Relaxed structures from a DFT study of Sc on Si's site at the Si core of the 30° Shockley partial in SiC (F-43m)

They can include metastable forms and reference structures, such as a clean host or a free molecule. Learned potentials proposed many of the starting structures, and made any amorphous part.

The defect in the dipole's cell (C288ScSi287, charge -1), relaxed in r2SCAN:
576
Lattice="16.4965 -15.1155 0.7512 15.6266 15.1155 -0.6638 0 0 12.3218" pbc="T T T"
C 9.613 7.22 -0.263
Si 20.338 5.352 -0.171
C 20.32 7.231 -0.174
Si 11.406 7.851 -0.181
Si 22.09 7.862 -0.231
C 11.431 9.743 -0.156
Si 13.273 2.823 -0.091
C 13.224 4.708 -0.14
C 18.57 4.717 -0.128
Si 15.004 5.337 -0.122
C 14.988 7.223 -0.129
Si 16.767 7.851 -0.128
C 16.774 9.737 -0.102
Si 13.223 10.37 -0.1
Si 18.549 10.364 -0.123
C 18.572 12.249 -0.07
Si 11.667 0.299 0.04
C 13.28 12.261 -0.028
Si 15.072 12.897 -0.014
C 9.973 -0.363 0.115
Si 9.987 -2.252 0.228
Si 20.597 -2.198 0.16
C 22.531 -5.329 0.319
Si 8.252 -4.815 0.365
Si 24.361 -4.712 0.443
C 8.272 -2.994 0.36
C 6.462 -5.389 0.452
Si 4.707 -2.232 0.548
C 24.494 -2.883 0.567
Si 26.201 -2.216 0.715
C 4.736 -0.336 0.659
Si 3.049 0.32 0.745
C 31.687 -0.322 0.846
Si 29.929 0.314 0.898
C 3.237 2.211 0.914
C 26.322 -0.302 0.967
Si 5.058 2.821 0.975
Si 26.523 2.889 1.129
C 5.098 4.712 1.06
C 24.753 2.339 1.241
C 26.543 4.764 1.165
Si 6.905 5.319 1.192
C 7.368 -0.502 1.259
C 8.785 2.144 1.319
C 10.527 4.696 1.333
Si 22.992 5.39 1.28
C 22.981 7.259 1.292
Si 8.721 7.848 1.265
C 23.104 -0.339 1.442
Si 10.566 2.807 1.386
Si 21.266 2.857 1.394
C 15.902 4.71 1.426
C 21.23 4.74 1.363
Si 12.315 5.331 1.385
Si 17.676 5.34 1.413
C 12.308 7.22 1.372
C 17.657 7.225 1.406
Si 14.094 7.85 1.409
Si 19.431 7.853 1.377
C 14.111 9.74 1.439
C 19.431 9.734 1.399
Si 19.597 0.32 1.539
C 14.179 2.194 1.472
C 19.511 2.209 1.459
Si 15.951 2.825 1.47
Si 15.895 10.37 1.45
C 15.94 12.26 1.513
Si 17.723 12.896 1.498
C 12.522 -0.327 1.619
C 17.838 -0.316 1.58
Si 9 0.269 1.571
Si 14.278 0.308 1.581
Si 24.735 0.514 1.575
C 14.402 -12.904 1.691
Si 16.184 -12.273 1.671
C 16.231 -10.382 1.73
Si 18.017 -9.754 1.742
Si 16.215 -4.719 1.739
C 16.158 -2.834 1.692
Si 12.606 -2.211 1.706
Si 17.927 -2.203 1.688
Si 12.688 -9.739 1.777
C 12.688 -7.857 1.796
C 18.031 -7.864 1.765
Si 14.462 -7.233 1.765
Si 19.822 -7.236 1.8
C 14.441 -5.349 1.753
C 19.812 -5.346 1.78
Si 10.885 -4.735 1.815
Si 21.607 -4.711 1.826
C 10.852 -2.853 1.78
C 21.572 -2.825 1.755
Si 7.358 -2.303 1.84
Si 23.387 -2.2 1.836
C 23.419 -7.892 1.924
Si 9.134 -7.247 1.894
C 9.122 -5.378 1.908
C 25.246 -5.386 2.011
Si 5.575 -4.761 2.007
C 5.59 -2.89 2.037
Si 27.041 -4.741 2.137
Si 5.798 0.275 2.115
C 27.122 -2.847 2.236
Si 28.908 -2.223 2.285
C 2.192 -0.325 2.278
Si 0.443 0.315 2.329
C 29.04 -0.325 2.423
Si 27.302 0.317 2.507
C 5.989 2.153 2.506
C 27.38 2.223 2.642
Si 25.659 5.382 2.727
Si 7.816 2.744 2.782
Si 23.89 2.94 2.809
C 7.815 4.66 2.771
C 23.875 4.797 2.807
C 9.618 7.206 2.828
Si 22.092 7.869 2.848
C 22.164 2.217 2.923
C 13.22 4.704 2.941
Si 9.612 5.31 2.851
Si 20.339 5.355 2.908
C 20.321 7.236 2.906
Si 11.41 7.845 2.904
C 11.435 9.738 2.934
Si 22.23 0.316 3.01
C 11.482 2.18 2.968
C 16.852 2.199 3.021
Si 13.265 2.817 2.991
Si 18.616 2.832 2.992
C 18.571 4.718 2.952
Si 15.002 5.335 2.959
C 14.989 7.222 2.951
Si 16.769 7.852 2.952
C 16.78 9.741 2.978
Si 13.225 10.368 2.986
Si 18.559 10.37 2.957
C 18.604 12.261 3.008
C 15.187 -0.32 3.126
C 20.487 -0.312 3.103
Si 11.583 0.3 3.133
Si 16.942 0.312 3.105
C 13.282 12.259 3.064
Si 15.069 12.896 3.073
C 17.06 -12.904 3.201
Si 18.856 -12.273 3.213
C 13.504 -2.841 3.246
C 18.854 -2.831 3.246
Si 15.265 -2.206 3.217
C 9.789 -0.344 3.216
Si 13.528 -12.268 3.251
C 13.566 -10.377 3.302
C 18.905 -10.383 3.284
Si 20.703 -9.761 3.34
Si 15.345 -9.749 3.28
C 15.353 -7.861 3.301
Si 11.8 -7.237 3.348
Si 17.136 -7.233 3.301
C 11.782 -5.358 3.34
C 17.119 -5.346 3.287
Si 13.549 -4.724 3.293
Si 18.904 -4.718 3.302
Si 9.941 -2.22 3.313
Si 20.637 -2.197 3.254
C 10.029 -7.867 3.407
C 20.722 -7.865 3.356
Si 22.521 -7.238 3.434
C 22.528 -5.332 3.403
C 6.454 -5.371 3.532
Si 8.216 -4.735 3.451
Si 24.333 -4.692 3.489
C 8.178 -2.817 3.451
C 24.347 -2.762 3.469
Si 4.769 -2.241 3.623
C 4.948 -0.348 3.715
Si 26.195 -2.195 3.754
Si 3.147 0.305 3.808
C 31.661 -0.323 3.934
Si 24.771 0.52 3.947
Si 29.91 0.316 3.992
C 3.261 2.199 3.988
Si 5.073 2.812 4.048
C 26.422 -0.32 4.05
C 5.105 4.709 4.132
Si 26.536 2.898 4.217
C 26.549 4.769 4.247
C 24.78 2.339 4.329
Si 6.908 5.319 4.269
Si 8.715 7.866 4.334
C 8.751 2.124 4.418
C 10.522 4.682 4.418
C 21.231 4.73 4.434
Si 22.99 5.39 4.364
C 22.98 7.258 4.37
C 14.18 2.194 4.549
C 19.509 2.206 4.534
Si 10.553 2.791 4.475
Si 15.95 2.825 4.548
Si 21.267 2.843 4.468
C 15.902 4.711 4.505
Si 12.313 5.324 4.467
Si 17.675 5.34 4.492
C 12.309 7.214 4.454
C 17.656 7.225 4.487
Si 14.095 7.847 4.49
Si 19.429 7.854 4.456
C 14.115 9.736 4.519
C 19.428 9.733 4.482
Si 15.898 10.369 4.53
C 23.192 -0.278 4.581
Si 14.28 0.308 4.642
Si 19.591 0.318 4.629
C 15.948 12.259 4.589
Si 17.728 12.897 4.571
C 12.528 -0.329 4.666
C 17.835 -0.317 4.66
C 14.396 -12.902 4.774
Si 16.18 -12.27 4.753
C 16.229 -10.38 4.811
Si 18.016 -9.749 4.823
C 18.032 -7.86 4.846
Si 14.464 -7.231 4.847
C 14.444 -5.347 4.835
Si 16.219 -4.718 4.819
C 10.851 -2.858 4.835
C 16.168 -2.833 4.769
C 21.574 -2.809 4.843
Si 12.604 -2.214 4.772
Si 17.941 -2.203 4.763
Si 8.927 0.261 4.823
Si 12.692 -9.736 4.859
C 12.69 -7.855 4.878
Si 19.823 -7.232 4.882
C 19.815 -5.34 4.862
Si 10.886 -4.739 4.882
Si 21.609 -4.702 4.913
Si 23.37 -2.145 4.901
C 23.42 -7.888 5.003
Si 9.133 -7.25 4.954
C 9.123 -5.383 4.953
C 25.228 -5.339 5.067
Si 5.572 -4.766 5.099
C 5.577 -2.899 5.15
Si 7.336 -2.295 5.102
Si 27.032 -4.732 5.213
C 27.073 -2.839 5.303
C 2.205 -0.322 5.323
Si 28.886 -2.214 5.363
Si 0.452 0.316 5.386
Si 5.721 0.293 5.368
C 29.01 -0.317 5.522
Si 27.25 0.332 5.608
C 5.956 2.178 5.604
C 7.339 -0.489 5.682
C 27.378 2.229 5.728
Si 25.654 5.388 5.807
Si 7.798 2.76 5.873
Si 23.893 2.908 5.88
C 7.809 4.67 5.852
C 23.877 4.783 5.881
Si 9.608 5.317 5.928
C 9.615 7.218 5.897
Si 22.089 7.863 5.927
C 11.5 2.181 6.047
C 22.155 2.232 6
C 13.225 4.707 6.023
C 18.569 4.717 6.029
Si 15.004 5.336 6.04
Si 20.336 5.354 5.981
C 14.99 7.222 6.033
C 20.318 7.233 5.981
Si 11.409 7.849 5.98
Si 16.768 7.851 6.033
C 11.433 9.742 6.004
Si 18.55 10.364 6.038
Si 22.256 0.346 6.091
C 16.848 2.198 6.099
Si 13.272 2.822 6.07
Si 18.613 2.832 6.07
C 16.776 9.737 6.06
Si 13.226 10.369 6.061
C 18.574 12.249 6.092
C 13.284 12.26 6.13
Si 15.075 12.897 6.146
C 15.169 -0.32 6.206
C 20.498 -0.301 6.171
Si 11.666 0.298 6.202
Si 16.931 0.311 6.184
C 17.064 -12.903 6.276
Si 13.526 -12.268 6.336
Si 18.86 -12.274 6.288
C 13.493 -2.837 6.323
C 18.852 -2.828 6.323
Si 15.258 -2.205 6.292
Si 20.635 -2.187 6.341
C 9.973 -0.364 6.276
C 13.567 -10.376 6.384
C 18.907 -10.383 6.359
Si 20.705 -9.764 6.417
Si 15.346 -9.749 6.362
C 15.354 -7.861 6.382
C 20.723 -7.867 6.436
Si 11.796 -7.232 6.429
Si 17.136 -7.233 6.383
C 11.773 -5.351 6.421
C 17.12 -5.346 6.367
Si 13.544 -4.721 6.373
Si 18.904 -4.714 6.385
Si 9.986 -2.252 6.389
C 10.021 -7.852 6.487
Si 22.519 -7.237 6.516
C 22.522 -5.332 6.484
Si 8.251 -4.814 6.525
C 8.272 -2.994 6.52
C 24.318 -2.755 6.505
C 6.462 -5.388 6.611
Si 24.32 -4.678 6.566
Si 4.708 -2.232 6.709
Si 26.15 -2.179 6.833
C 4.737 -0.336 6.82
Si 3.049 0.32 6.906
C 31.686 -0.321 7.008
C 26.307 -0.285 7.118
Si 29.928 0.316 7.062
C 3.238 2.211 7.075
Si 5.059 2.823 7.136
C 5.099 4.714 7.22
Si 26.521 2.895 7.293
C 26.544 4.769 7.326
C 7.369 -0.502 7.42
C 24.75 2.358 7.401
Si 6.905 5.322 7.353
Si 22.99 5.395 7.437
Si 8.714 7.869 7.409
C 8.785 2.144 7.48
Si 10.567 2.808 7.548
Si 21.259 2.869 7.538
C 10.528 4.697 7.494
C 21.227 4.748 7.509
Si 12.316 5.332 7.546
C 12.309 7.221 7.533
C 22.981 7.263 7.45
Si 19.432 7.853 7.536
C 23.083 -0.295 7.638
C 14.179 2.194 7.633
C 19.507 2.212 7.611
Si 15.951 2.824 7.631
C 15.903 4.71 7.587
Si 17.677 5.34 7.573
C 17.658 7.224 7.567
Si 14.095 7.85 7.57
C 14.112 9.74 7.599
C 19.431 9.734 7.559
Si 15.895 10.369 7.611
C 17.833 -0.315 7.733
Si 9.001 0.269 7.732
Si 14.278 0.308 7.741
Si 19.591 0.323 7.699
Si 24.725 0.536 7.741
C 15.941 12.26 7.674
Si 17.724 12.896 7.659
Si 16.185 -12.272 7.833
C 16.156 -2.834 7.84
Si 17.925 -2.203 7.835
C 12.522 -0.327 7.779
C 14.403 -12.902 7.853
C 16.231 -10.382 7.891
Si 18.017 -9.753 7.904
Si 12.688 -9.737 7.938
C 18.031 -7.863 7.926
Si 14.463 -7.232 7.925
C 14.441 -5.348 7.912
C 19.809 -5.344 7.943
Si 16.215 -4.719 7.897
C 10.852 -2.853 7.94
C 21.553 -2.815 7.924
Si 12.606 -2.211 7.865
C 12.688 -7.856 7.956
Si 19.821 -7.234 7.964
Si 10.886 -4.734 7.975
Si 21.6 -4.702 7.996
Si 7.359 -2.302 8.001
Si 23.347 -2.154 7.978
C 23.418 -7.887 8.084
Si 9.134 -7.245 8.054
C 9.123 -5.377 8.068
C 25.229 -5.348 8.135
Si 5.576 -4.761 8.168
C 5.591 -2.89 8.198
Si 27.031 -4.727 8.283
Si 5.798 0.276 8.276
C 27.096 -2.834 8.355
Si 28.895 -2.219 8.428
C 2.192 -0.325 8.439
Si 0.443 0.315 8.49
C 29.03 -0.322 8.581
Si 27.288 0.32 8.672
C 5.989 2.154 8.666
C 27.378 2.227 8.802
Si 7.817 2.746 8.943
C 7.814 4.663 8.93
Si 25.66 5.39 8.888
Si 23.882 2.962 8.968
C 23.874 4.814 8.966
Si 9.609 5.319 9.007
C 9.613 7.222 8.977
Si 22.093 7.871 9.009
C 11.483 2.181 9.129
C 22.14 2.274 9.062
C 13.221 4.704 9.103
C 18.572 4.719 9.111
Si 15.003 5.335 9.121
Si 20.34 5.356 9.065
C 14.99 7.222 9.112
C 20.322 7.237 9.065
Si 11.406 7.854 9.06
Si 16.77 7.852 9.113
C 11.428 9.747 9.083
C 16.78 9.741 9.14
Si 13.22 10.371 9.142
Si 18.559 10.369 9.118
Si 22.197 0.385 9.168
C 16.853 2.199 9.181
Si 13.266 2.818 9.152
Si 18.617 2.833 9.151
C 13.272 12.262 9.213
C 18.604 12.26 9.169
Si 15.062 12.897 9.229
C 15.187 -0.321 9.286
C 20.466 -0.3 9.258
Si 11.584 0.301 9.294
Si 16.942 0.311 9.264
C 17.06 -12.904 9.362
Si 13.527 -12.267 9.412
Si 18.856 -12.274 9.374
C 18.905 -10.384 9.445
Si 15.344 -9.75 9.441
C 17.111 -5.349 9.447
C 13.505 -2.841 9.404
C 18.815 -2.829 9.387
Si 15.266 -2.207 9.373
Si 20.598 -2.198 9.42
C 9.79 -0.343 9.377
C 13.566 -10.376 9.462
Si 20.702 -9.761 9.5
C 15.351 -7.862 9.462
C 20.721 -7.867 9.517
Si 11.801 -7.234 9.509
Si 17.132 -7.236 9.463
C 11.783 -5.356 9.5
Si 13.55 -4.723 9.453
Si 18.893 -4.717 9.465
C 24.402 -2.778 9.484
Si 9.943 -2.219 9.474
C 10.031 -7.861 9.567
Si 22.518 -7.231 9.596
C 22.521 -5.328 9.562
Si 8.217 -4.734 9.612
Si 24.326 -4.659 9.633
C 8.179 -2.816 9.613
C 6.455 -5.37 9.693
Si 4.769 -2.241 9.785
Si 26.177 -2.196 9.893
C 4.948 -0.348 9.876
Si 3.147 0.305 9.968
C 31.658 -0.322 10.093
Si 24.754 0.561 10.092
C 3.261 2.199 10.149
C 26.401 -0.313 10.214
Si 29.905 0.315 10.151
Si 5.073 2.812 10.209
C 5.105 4.708 10.293
Si 26.539 2.911 10.376
C 26.554 4.781 10.408
Si 6.907 5.322 10.429
C 24.788 2.376 10.482
Si 22.991 5.396 10.528
C 22.981 7.263 10.533
Si 8.713 7.875 10.489
C 8.751 2.125 10.579
Si 10.553 2.794 10.634
Si 21.263 2.861 10.628
C 10.52 4.688 10.576
C 21.229 4.744 10.6
Si 12.312 5.328 10.626
C 12.305 7.219 10.612
C 17.658 7.224 10.648
Si 14.093 7.849 10.65
Si 19.431 7.852 10.619
C 19.429 9.731 10.644
C 23.135 -0.066 10.673
C 14.182 2.194 10.711
C 19.508 2.212 10.697
Si 15.953 2.824 10.71
C 15.904 4.71 10.667
Si 17.678 5.34 10.654
C 14.111 9.739 10.677
Si 15.895 10.369 10.69
C 15.942 12.259 10.747
Si 17.725 12.897 10.73
C 12.53 -0.329 10.827
C 17.829 -0.316 10.823
Si 14.282 0.308 10.804
Si 19.584 0.322 10.786
C 14.394 -12.903 10.934
Si 16.177 -12.272 10.914
C 16.159 -2.835 10.93
Si 12.607 -2.213 10.933
Si 17.929 -2.205 10.921
C 16.226 -10.384 10.972
Si 18.012 -9.755 10.984
Si 12.694 -9.731 11.02
C 12.691 -7.851 11.039
C 18.023 -7.871 11.006
Si 14.464 -7.23 11.008
Si 19.812 -7.243 11.043
C 19.792 -5.368 11.024
C 14.441 -5.347 10.996
Si 10.887 -4.737 11.043
Si 16.215 -4.72 10.98
C 10.853 -2.858 10.996
C 21.382 -2.864 10.974
Si 8.928 0.262 10.984
Si 9.134 -7.248 11.116
C 9.124 -5.381 11.114
Si 21.577 -4.699 11.063
C 23.419 -7.887 11.162
C 25.23 -5.338 11.221
Sc 23.374 -2.098 11.195
Si 5.573 -4.767 11.261
C 5.577 -2.899 11.311
Si 7.336 -2.295 11.263
Si 27.029 -4.727 11.369
C 27.08 -2.837 11.455
Si 28.883 -2.214 11.518
C 2.204 -0.323 11.483
Si 0.45 0.315 11.545
Si 5.72 0.292 11.529
C 29.008 -0.317 11.681
C 7.34 -0.489 11.843
Si 27.244 0.325 11.766
C 5.956 2.178 11.765
C 27.376 2.227 11.887
Si 7.797 2.76 12.033
Si 23.894 2.91 12.04
C 7.809 4.67 12.012
C 23.879 4.785 12.046
Si 25.655 5.389 11.968
Si 9.607 5.319 12.088
Si 22.241 0.376 12.224
C 11.5 2.183 12.207
C 22.147 2.259 12.177
Si 18.617 2.832 12.235
C 20.491 -0.298 12.331
Si 16.934 0.31 12.348
C 16.851 2.198 12.263
C 17.063 -12.905 12.436
Si 18.86 -12.275 12.449
C 15.17 -0.32 12.37
Si 13.524 -12.27 12.496
C 13.566 -10.378 12.544
C 18.906 -10.385 12.519
Si 15.344 -9.751 12.523
C 15.352 -7.863 12.543
Si 17.133 -7.236 12.543
C 17.113 -5.35 12.53
Si 13.544 -4.721 12.535
Si 18.896 -4.72 12.543
C 13.495 -2.837 12.487
C 18.819 -2.831 12.502
Si 15.26 -2.206 12.458
Si 20.705 -9.766 12.577
C 10.022 -7.85 12.649
C 20.723 -7.871 12.596
Si 11.796 -7.231 12.59
C 11.774 -5.35 12.583
Si 22.52 -7.234 12.673
